PBEsol predicts that the (110) facet of Be1 Cd2 O3 [No. 36] (5.0-Å-thick slab) has a surface energy of 1.22 J/m².
HSE06 gives the (11-20) facet of Pt3 Rh1 [No. 166] (6.9-Å-thick slab) a work function of 4.85 eV.
r²SCAN+SOC gives the (100) facet of Al1 Cu5 Pt4 [No. 2] (8.4-Å-thick slab) a work function of 4.87 eV.
OFR2 predicts that Au substituting for Pt (9-fold site) in LaPt3B [P4mm] (8.33% Au) has a density of states within about 0.4 eV of the Fermi level of 0.345 states/eV per atom.
TM predicts that a neutral In vacancy in Nb4InC2O [P-6m2] (32-atom cell, from the pure elements) (remark: doubtful: it includes the strain energy of another functional's geometry) has a formation energy of 2.30 eV.
PBEsol gives the (10-10) facet of Ce1 In1 Pt1 [No. 189] (6.5-Å-thick slab) a work function of 2.93 eV.
HSE06 gives a 2D form of Pt1 Se6 Sn1 Ti1 [No. 149] (2L) an electron affinity of 5.06 eV.
r²SCAN gives Cr1 Hf2 In1 [No. 123] (remark: without LO-TO splitting) a highest zone-center phonon of 219 cm⁻¹.
PET-OMat-S (machine-learned potential) gives neutral Li in an interstitial position in Lu2 Mg1 O6 Ti1 [No. 14] (40-site supercell, all Δμ = 0 relative to the elemental phases) a formation energy of 0.52 eV.
MS-B86bl predicts that Zr substituting for Ca in C6 Ca1 [No. 194] (substituted fraction x = 1/8) (remark: doubtful: it includes the strain energy of another functional's geometry) has a substitution energy of 1.08 eV.
PBEsol predicts that stannite Cu2CdGeSe4 [I-42m] has a theoretical widest gap near the Fermi level of 0.226 eV and a theoretical gap between filled and empty levels of 0.017 eV. In the lab, it shows a band gap of 1.29 eV (stannite, 300 K, indirect).
r²SCAN predicts that the neutral O vacancy in Cs1 I1 O6 Pd1 [No. 149] (27-site supercell, all Δμ = 0 relative to the elemental phases) has a formation energy of 1.94 eV.
PET-OMat-S (machine-learned potential) gives the (001) surface of AuAg3 [Cmcm] (9.4 Å film) a surface energy of 0.70 J/m².
r²SCAN+SOC gives Bi substituting for Sn in Hf4 Ni1 Sn1 [No. 124] (substituted fraction x = 1/4) a density of states within about 0.4 eV of the Fermi level of 0.947 states/eV per atom.
PBEsol predicts that the (0001) facet of CmCl3 [No. 176] (4.1-Å-thick slab) has a magnetic moment of 1.75 μB per atom.
PBEsol gives the (100) facet of Ge2 Ir1 La1 Si1 [No. 107] (6.6-Å-thick slab) a theoretical band gap of 0.00 eV.
HSE06 predicts that S substituting for Te (site 1 of 3) in Cd3 Hg1 Se1 Te3 [No. 1] (substituted fraction x = 1/12) has a theoretical widest gap near the Fermi level of 0.868 eV and a theoretical gap between filled and empty levels of 0.868 eV.
GW (G0W0 from PBEsol) predicts that S7 Se1 Zr4 [No. 8] has a theoretical band gap of 1.66 eV.
TM predicts that Cl4 Cs2 F1 Zn1 [No. 123] (remark: doubtful: it includes the strain energy of another functional's geometry) has an energy of mixing from Cs2ZnF5 and Cs2ZnCl5 in the P4/mmm structure of 27.75 meV/atom.
r²SCAN predicts that ZrSc2Pt3Zn3 [Amm2] has a formation energy of -0.96 eV per atom.
r²SCAN predicts that As substituting for Te in Se3 Te1 W2 [No. 10] (substituted fraction x = 1/4) (remark: doubtful: the moment doesn't fit the electron count, so bands are partly filled on this k-mesh) has a net spin moment of the cell of 0.656 μB and a largest spin moment on one atom of 0.121 μB.
r²SCAN gives Cd1 Pb1 Sn1 Te3 [No. 44] a volume of 31.8 Å³ per atom.
r²SCAN+SOC gives a neutral Ti-on-Hf antisite (site 3 of 3) in Hf5TiN6 [P2/m] (24-atom cell, from the pure elements) (remark: doubtful: it includes the strain energy of another functional's geometry) a formation energy of 0.03 eV.
LDA gives Ga2 Li10 S7 Se1 [No. 2] (middle dopant–dopant configuration) (remark: doubtful: it includes the strain energy of another functional's geometry) an interaction energy of the pair (negative for attraction) of -0.006 eV.